Compound & Symmetry & Case & Method & Remark & Result \\
\hline
Sc5Se4 & I4/m, no. 87 & neutral Se-site vacancy (VSe), 27-atom cell & DFT-r2SCAN & - & density of states N(E) averaged over approximately EF ± 0.4 eV 0.872 states/eV per atom \\
V5S8 & C2/m & Ga substituting for S (site 2 of 3), 1 in 16 & HSEsol & - & density of states N(E) averaged over approximately EF ± 0.4 eV 0.021 states/eV per atom; spin polarisation of the electronic states near the Fermi level 82.20 %; total magnetic moment per cell 21 μ_B; largest atomic spin magnetic moment 2.305 μ_B \\
Rh5Lu2B4 & Fmmm, no. 69 & - & MS-PBEl & - & density of states N(E) averaged over approximately EF ± 0.4 eV 0.291 states/eV per atom \\
In3La9N2 & P-3m1, no. 164 & O substitutional on N (ON), 1 in 4 & HSE12s & - & density of states N(E) averaged over approximately EF ± 0.4 eV 0.654 states/eV per atom \\
SnGe7 & Pm, no. 6 & neutral Ge-site vacancy (VGe) (site 9 of 14), 32-atom cell & DFT-r2SCAN & doubtful: a label or description may not fit the structure that was computed & density of states N(E) averaged over approximately EF ± 0.4 eV 0.168 states/eV per atom \\
AlCu2Ca & P63/mmc, no. 194 & neutral Ca-on-Al antisite defect (CaAl), 32-atom cell & HISS & - & density of states N(E) averaged over approximately EF ± 0.4 eV 0.380 states/eV per atom \\
Hf4SnSe8Te2 & P3m1 & As substituting for Te (site 1 of 2), 1 in 6 & rVV10 & - & density of states N(E) averaged over approximately EF ± 0.4 eV 0.182 states/eV per atom \\
IrMg4Ca & Pmma, no. 51 & neutral Ir-site vacancy (VIr), 24-atom cell & mBEEF & - & density of states N(E) averaged over approximately EF ± 0.4 eV 0.519 states/eV per atom \\